Calculated properties

Calculations on Pb2In4RhLa2 (space group I4/mmm, No. 139) with r2SCAN+rVV10 (remark: doubtful: it includes the strain energy of another functional's geometry) yield a formation energy of -0.64 eV per atom.
With SCAN+rVV10, we obtain for Sr3Ni2O5 (space group Immm) a largest spin moment on one atom of 0.012 μB.
Calculations on Sn3HfS7Se (space group R3m, No. 160) (biaxially strained by -1.6% in the (0001) plane) with DFT (r2SCAN) yield a volume of 23.4 Å³ per atom.
With LDA+U, we obtain for RhAgCs2F6 (space group Fm-3m, No. 225) a volume of 15.8 Å³ per atom.